Simulation summary

formula; space group; case; method; density of electronic states g(E) within roughly 0.2 eV on either side of the Fermi level [states/eV per atom]
ScAlGe; No. 129; (100) slab, film 15.4 angstroms in thickness; r²SCAN+SOC; 0.519
Au5CuBi4; -; (110)-oriented film, thickness ≈ 12 Å, As substituted for the outermost Bi; HSE06; 0.416
Ba2La4Sb3O2; No. 139; (101) slab, film 4.8 angstroms in thickness; r2SCAN; 1.050
MgAg8Sn2; No. 12; (110) slab, film 11.8 angstroms in thickness; PBEsol; 0.343